Calculated properties

With r2SCAN-L, we obtain for Si8Ge3Sn5 [P1] a calculated largest E_g near the Fermi energy of 0.278 eV and a calculated E_LUMO − E_HOMO of 0.278 eV.
With DFT (PBEsol), we obtain for the (110) face of Ti-Nb compound TiNb [P4/nmm] (9.2 Å slab) a mean density of states in a window of roughly ±0.2 eV centred on E_F of 1.662 states/eV per atom.
Calculations on the (001) face of SrPdP (strontium palladium phosphide) [P213] (9.5 Å slab) with DFT (r2SCAN) yield a calculated band gap of 0.0 eV.
With DFT (r2SCAN), we obtain for the (001) face of Mg-Pd-Au compound Mg8PdAu2 [Immm] (18.7 Å slab) a work function φ of 3.9 eV.
Calculations on a neutral Ag-site vacancy (site 3 of 3) in Ag-Zn-Ga compound Ag5Zn2Ga4 [P-1] (supercell size: 33 atoms) with DFT (r2SCAN) yield a mean density of states in a window of roughly ±0.4 eV centred on E_F of 0.267 states/eV per atom.
With hybrid DFT (HSE06), we obtain for Cu2HfSeS2 [P21/m] a median of the optical transition energies of 5.024 eV.
Calculations on RuAsO4 [I41md] with DFT (r2SCAN) yield a mean density of states in a window of roughly ±0.4 eV centred on E_F of 0.368 states/eV per atom.
Calculations on Fe replacing Pt in Pt-Ag compound PtAg3 [Pm-3m] (on 1 of 8 sublattice sites) with r2SCAN+rVV10 yield a total magnetization of the cell of 3.245 μ_B and a maximum local spin moment of 3.284 μ_B.